DFT results

Crystal & Space group & System & Theory & WF [eV] \\
\hline
(112) PrNi$_{2}$Si$_{2}$ surface & I4/mmm & ISPIN = 1 & r2SCAN meta-GGA & 4.0 \\
(0001) Pd$_{7}$Ag$_{6}$ surface & R$\bar{3}$m & - & r2SCAN meta-GGA & 4.2 \\
(103) TaIr$_{5}$Al$_{4}$ surface & P4/mmm & - & r²SCAN+rVV10 & 4.7 \\
(31$\bar{1}$) Zr$_{2}$Nb$_{2}$C$_{3}$ surface & C2/m & - & r2SCAN meta-GGA & 3.8 \\
(001) Y$_{3}$C surface & Immm & - & r²SCAN+D4 & 2.9 \\
LiY3Zn2 & P-3m1 & (01-11) surface & r2SCAN meta-GGA & 3.0 \\
Cu5Au4 & I4/mmm & (301) surface & r2SCAN meta-GGA & 5.0 \\
(100) Fe$_{2}$Co$_{13}$ surface & C2/m & - & r2SCAN meta-GGA & 4.3 \\